Simulation summary

Task: estimate the r2SCAN+rVV10 result for Si-substituted HfO2 in the antipolar orthorhombic Pbca structure (3.12% of cation sites) with uncompensated vacancies on 1.56% of the O sublattice (stress-free, one quasi-random Hf31SiO63 cell).
Answer: effective coordination number around Si 2.9, average bond length lav of Si 1.777 Å, effective coordination number around Hf 6.8, average bond length lav of Hf 2.130 Å, effective coordination number around O 3.4 and average bond length lav of O 2.118 Å

Q: What does rev-vdW-DF2 on r2SCAN+rVV10 geometries give for an isolated Mo adatom on free-standing 1H-phase monolayer MoS2 with one S vacancy in the top surface, strained biaxially by +2% (tensile) (remark: not checked against measurements; the top is a crossing of two electronic states)?
A: The through-layer migration barrier for an atom landing on the upper face, relative to its landing site is 2.61 eV and the out-of-plane diffusion barrier across the sheet from the bottom side, from the landing site is 0.32 eV.

Q: What does ωB97M-V/C-PCM//B3LYP-D4 give for the aqueous cleavage of the Si-O bond of SiF2-O in the ring SiF2O(SiH2O)2 (a cluster model of strained SiO2) by water (3 further explicit waters, in pure water, associative path) (remark: this method missed its lab check)?
A: The maximum Gibbs energy rise from the reactants or any minimum to a later transition state at 25 °C is 45.5 kJ/mol and the log₁₀(k_TST/s⁻¹) per bond (pure H₂O, 25 °C) is 4.8.

Task: estimate the PBE0-D3(BJ)//ωB97X-D3(BJ) result for the gas-phase dissociative electron attachment e⁻ + NiF(acac) → Ni(acac)⁻ + F (acac: acetylacetonato) (remark: not checked against measurements).
Answer: thermochemical threshold Eth(0 K) 4.23 eV

Task: estimate the LDA result for antiparallel bilayer ZrSe2 with AbC AcB stacking (under a vertical pressure of 8 GPa, sites lettered from the bottom, anions in capitals) (remark: not checked against measurements).
Answer: theoretical energy gap 0.21 eV

Q: What does PBEsol ΔSCF on r2SCAN+rVV10 geometries give for a C atom (bonded to O and 2 C) of intact adsorbed hexafluoroacetylacetone (enol) on pristine C54 TiSi2(001) (coverage 0.64 per nm²) (remark: its lab check passed, but had no case like this; the thin slab distorts; the surface is metastable, as it has a lower form)?
A: The carbon 1s electron binding energy below the Fermi level after calibration against a single experimental peak is 286.37 eV.

Q: What does r2SCAN+rVV10 give for Gd/Nb-codoped HfO2 in the antipolar Pbca phase, 6.25 cation% Gd and 6.25 cation% Nb (stress-free, one quasi-random Hf28Gd2Nb2O64 cell) (remark: not checked against measurements)?
A: The energy referenced to the polar Pca21 structure is -18.1 meV per formula unit.

Task: estimate the r2SCAN on HSE06 geometries result for the point defect O_i in monoclinic HfO2 (charge +1, spin 1/2, about C1 symmetry, nucleus: Hf with 8 O at 2.08 to 2.28 Å, 2.17 Å from the atom with the most spin).
Answer: site spin magnetisation (Voronoi-cell integration) -0.012 electrons